Calculated properties

Formula  Symmetry  Method  Real dielectric function ε$_1$(633 nm)  Imaginary part of the dielectric function at 633 nm
tetragonal LaZnIn$_3$  I4mm  r2SCAN meta-GGA  -3.8  29
cubic HfWCr$_4$  F$\bar{4}$3m  r2SCAN meta-GGA  9.7  50
orthorhombic Tb$_6$Ni$_2$Ga  Immm  r2SCAN meta-GGA  -4.0  20
monoclinic Sr$_2$PdCu$_2$  C2/m  r2SCAN meta-GGA  -2.2  11
CaLa2Si6  P6/mmm  r2SCAN meta-GGA  -11  11
La6Ge2SeS3  C2/m  r²SCAN+rVV10  3.4  7.3
Mg2Ni12P7  P-3  r2SCAN meta-GGA  -1.4  17
rhombohedral Zn$_3$Al$_2$  R$\bar{3}$m  r2SCAN meta-GGA  -44  36
monoclinic Ni$_3$Bi$_4$  C2/m  r2SCAN meta-GGA  -9.2  20
tetragonal CaLaPd$_5$P$_2$  P4/mmm  r2SCAN meta-GGA  -4.0  19
monoclinic Ni$_3$BAs  C2/m  r2SCAN meta-GGA  -1.7  22
orthorhombic Ba$_2$MgPt$_2$  Ibam  r2SCAN meta-GGA  4.2  10
NbNi3  Pmmn  r2SCAN meta-GGA  11  34
double hexagonal close-packed Ce  -  r2SCAN meta-GGA  -10  46
monoclinic TiNb$_5$  C2/m  r2SCAN meta-GGA  -4.7  15
hexagonal In$_2$Bi  P6$_3$/mmc  r²SCAN+rVV10  -22  33